Computed values

[DFT-PBEsol] wurtzite cadmium monosulfide, +1% biaxial strain in the (10-10) plane: frequency of the lowest Γ-point optical mode (negative values denote imaginary frequencies) = 43.60 1/cm
[DFT (LDA)] SiSn (P3m1), -2.25% biaxial strain in the (0001) plane, other dimensions held: computed smallest valence-to-conduction band gap at the same k-point = 0.675 eV